According to HSE06 on r2SCAN geometries, a Ga atom (bonded to 4 O at 1.81 to 1.88 Å) in amorphous GaZnO_x (Ga/Zn = 5/1) (pristine, quenched model 3) (remark: such values missed their lab check; a learned potential made the glass) has a gallium-71 quadrupolar coupling C_Q of 24.8 MHz.
At the r2SCAN level, a Ga atom (bonded to 4 O at 1.79 to 1.88 Å) in amorphous GaZnO_x (Ga/Zn = 1/1) (pristine, quenched model 7) (remark: such values missed their lab check; a learned potential made the glass) shows a gallium-71 quadrupolar coupling C_Q of -18.7 MHz and a η (EFG) of 0.68.
At the r2SCAN level, a Ga atom (bonded to 5 O at 1.84 to 2.05 Å) in amorphous InGaO_x (In/Ga = 1/5) (pristine, quenched model 8) (remark: such values missed their lab check; a learned potential made the glass) shows a gallium-71 quadrupolar coupling C_Q of -11.7 MHz and a η (EFG) of 0.19.
At the LAK on r2SCAN geometries level, a Ga atom (bonded to 4 O; to 5 O without the defect; 2.29 Å from the defect) at an O vacancy holding one H (charge +1; as H on metal; the missing O was bonded to 3 In and 1 Ga; nearest metals In at 2.2 Å, In at 2.2 Å, In at 2.2 Å, Ga at 2.3 Å and Ga at 4.0 Å) in amorphous InGaO_x (In/Ga = 2/1) (remark: such values missed their lab check; a learned potential made the glass) shows a gallium-71 quadrupolar coupling C_Q of 20.8 MHz.
According to HSE06 on r2SCAN geometries, a Ga atom (bonded to 4 O; to 5 O without the defect; 2.22 Å from the defect) at an O vacancy (charge +2; the missing O was bonded to 1 In and 2 Ga; nearest metals In at 1.9 Å, Ga at 2.2 Å, Ga at 2.7 Å, Ga at 3.4 Å and Ga at 3.5 Å) in amorphous oxide with a metal composition of In:Ga:Zn = 3:2:1 (remark: such values missed their lab check; a learned potential made the glass; includes a lasting rearrangement of the glass) has a gallium-71 quadrupolar coupling C_Q of 19.8 MHz.
At the LAK on r2SCAN geometries level, a Ga atom (bonded to 4 O; 2.47 Å from the defect) at an O vacancy holding two H (charge +2; as one H on metal and a hydroxyl; the missing O was bonded to 1 In, 1 Ga and 1 Zn; nearest metals Zn at 1.9 Å, Ga at 2.1 Å, In at 2.9 Å, Ga at 3.3 Å and Ga at 3.3 Å) in amorphous In-Ga-Zn oxide (In:Ga:Zn = 1:2:1) (remark: such values missed their lab check; a learned potential made the glass) shows a gallium-71 quadrupolar coupling C_Q of -21.6 MHz.
At the LAK on r2SCAN geometries level, a Ga atom (bonded to 4 O; 2.69 Å from the defect) at an O vacancy holding two H (charge +2; as one H on metal and a hydroxyl; the missing O was bonded to 3 Ga and 1 Zn; nearest metals Ga at 1.8 Å, Ga at 2.0 Å, Ga at 2.4 Å, Zn at 2.7 Å and Ga at 3.5 Å) in amorphous In-Ga-Zn oxide (In:Ga:Zn = 1:4:1) (remark: such values missed their lab check; a learned potential made the glass) shows a gallium-71 quadrupolar coupling C_Q of 8.9 MHz.
According to HSE06 on r2SCAN geometries, a Ga atom (bonded to 4 O at 1.80 to 1.88 Å) in amorphous InGaO_x (In/Ga = 1/2) (pristine, quenched model 8) (remark: such values missed their lab check; a learned potential made the glass) has a gallium-71 quadrupolar coupling C_Q of 22.7 MHz.
At the r2SCAN level, a Ga atom (bonded to 4 O; 3.97 Å from the defect) at an O vacancy (charge +2; the missing O was bonded to 2 Ga; nearest metals Ga at 2.5 Å, Ga at 2.9 Å, Ga at 3.2 Å, Ga at 3.4 Å and Ga at 3.6 Å) in amorphous Ga₂O₃ (remark: such values missed their lab check; a learned potential made the glass; includes a lasting rearrangement of the glass) shows a gallium-71 quadrupolar coupling C_Q of -12.0 MHz and a η (EFG) of 0.85.
At the LAK on r2SCAN geometries level, a Ga atom (bonded to 4 O; 3.11 Å from the defect) at interstitial H (charge -1; as H on metal; nearest metals Ga at 1.5 Å, Ga at 2.4 Å, Ga at 2.8 Å, Ga at 3.1 Å and Ga at 3.3 Å) in amorphous oxide with a metal composition of In:Ga:Zn = 2:3:1 (remark: such values missed their lab check; a learned potential made the glass; usually not the lowest form at this charge; includes a lasting rearrangement of the glass) shows a gallium-71 quadrupolar coupling C_Q of -19.4 MHz.
At the HSE06 on r2SCAN geometries level, a Ga atom (neighbours O at 1.90, 1.95, 1.95 and 2.01 Å; H at 1.59 Å; nearest metal Ga at 2.92 Å; 1.59 Å from the defect) at interstitial H (charge -1; as H on metal; nearest metals Ga at 1.6 Å, Zn at 2.5 Å, Zn at 3.0 Å, Zn at 3.1 Å and Zn at 3.2 Å) in amorphous GaZnO_x (Ga/Zn = 2/1) (remark: such values missed their lab check; a learned potential made the glass; usually not the lowest form at this charge) shows a gallium-71 quadrupolar coupling C_Q of 16.9 MHz and a η (EFG) of 0.52.
At the LAK on r2SCAN geometries level, a Ga atom (bonded to 4 O; 3.38 Å from the defect) at interstitial H (charge +1; as a hydroxyl; nearest metals In at 2.5 Å, In at 2.6 Å, In at 2.7 Å, Ga at 2.8 Å and Ga at 2.8 Å) in amorphous InGaO_x (In/Ga = 1/1) (remark: such values missed their lab check; a learned potential made the glass; includes a lasting rearrangement of the glass; the sign means little, as η is near 1) shows a gallium-71 quadrupolar coupling C_Q of 19.0 MHz.
According to r2SCAN, a Ga atom (neighbours O at 1.82, 1.90, 1.91 and 2.31 Å; H at 1.64 Å; nearest metal In at 3.02 Å; 1.64 Å from the defect) at an O vacancy holding two H (charge 0; as two H on metals; the missing O was bonded to 1 In, 1 Ga and 1 Zn; nearest metals Ga at 1.7 Å, Zn at 2.0 Å, In at 2.6 Å, Zn at 3.0 Å and In at 3.6 Å) in a-InGaZnO₄ (low density, 5.24 g/cc) (remark: such values missed their lab check; a learned potential made the glass; includes a lasting rearrangement of the glass) has a gallium-71 quadrupolar coupling C_Q of -12.2 MHz and a η (EFG) of 0.59.
At the HSE06 on r2SCAN geometries level, a Ga atom (bonded to 4 O; 3.09 Å from the defect) at an O vacancy with one H 3.7 Å away (charge -1; as H on metal; the missing O was bonded to 1 Ga and 3 Zn; the metals nearest to the vacant site are Ga at 1.3 Å, Ga at 1.7 Å, Zn at 2.3 Å, Zn at 3.3 Å and Zn at 3.4 Å) in amorphous oxide with a metal composition of In:Ga:Zn = 1:3:6 (remark: such values missed their lab check; a learned potential made the glass; metals trap two of the electrons, and in HSE06 such forms are almost never as stable as charge +1) shows a gallium-71 quadrupolar coupling C_Q of -20.4 MHz.